Q: What does HSE06 on r²SCAN geometries give for an O atom (bonded to 2 In and 2 Zn; 3.58 Å from the defect) at interstitial H (charge +1; as a hydroxyl; nearest metals Ga at 2.5 Å, Zn at 2.5 Å, Zn at 2.9 Å, In at 3.1 Å and In at 3.4 Å) in amorphous InGaZnO$_{4}$ with a low mass density of 5.24 g cm⁻³ (remark: such values missed their lab check; a learned potential made the glass)?
A: The nuclear quadrupole coupling constant C_Q of ¹⁷O is 2.16 MHz.

Task: estimate the r²SCAN result for an O atom (bonded to 3 In and 1 Zn; 2.49 Å from the defect) at an O vacancy holding one H (charge -1; as H on metal; the missing O was bonded to 1 Ga and 2 Zn; nearest metals Zn at 1.6 Å, Zn at 1.9 Å, Ga at 2.0 Å, Zn at 2.9 Å and Ga at 3.3 Å) in amorphous indium gallium zinc oxide with an atomic ratio of In:Ga:Zn = 1:1:2 (remark: such values missed their lab check; a learned potential made the glass; it may ionize in a larger cell; metals trap two of the electrons, and in HSE06 such forms are almost never as stable as charge +1).
Answer: nuclear quadrupole coupling constant C_Q of ¹⁷O 4.31 MHz and asymmetry parameter η of the electric field gradient tensor 0.63

Q: What does LAK on r²SCAN geometries give for an O atom (bonded to 1 In, 2 Ga and 1 Zn; 3.16 Å from the defect) at an O vacancy holding one H (charge +1; as H on metal; the missing O was bonded to 2 In and 1 Ga; nearest metals In at 2.0 Å, In at 2.4 Å, Ga at 2.4 Å, Ga at 3.2 Å and Zn at 3.5 Å) in amorphous indium gallium zinc oxide with an atomic ratio of In:Ga:Zn = 3:1:2 (remark: such values missed their lab check; a learned potential made the glass)?
A: The nuclear quadrupole coupling constant C_Q of ¹⁷O is -2.53 MHz.

Q: What does HSE06 on r²SCAN geometries give for an O atom (bonded to 1 In and 3 Zn at 1.93 to 2.10 Å) in amorphous indium gallium zinc oxide with an atomic ratio of In:Ga:Zn = 5:1:6 (defect-free, melt-quenched sample 1) (remark: such values missed their lab check; a learned potential made the glass)?
A: The nuclear quadrupole coupling constant C_Q of ¹⁷O is 2.48 MHz.

Q: What does r²SCAN give for an O atom (bonded to 2 In, 1 Ga and 1 Zn; 3.86 Å from the defect) at interstitial H (charge -1; as a hydroxyl; nearest metals Ga at 2.4 Å, In at 2.6 Å, In at 2.6 Å, In at 2.6 Å and In at 2.9 Å) in amorphous indium gallium zinc oxide with an atomic ratio of In:Ga:Zn = 2:2:1 (remark: such values missed their lab check; a learned potential made the glass; it may ionize in a larger cell; metals trap two of the electrons, and in HSE06 such forms are almost never as stable as charge +1)?
A: The nuclear quadrupole coupling constant C_Q of ¹⁷O is 2.08 MHz and the asymmetry parameter η of the electric field gradient tensor is 0.49.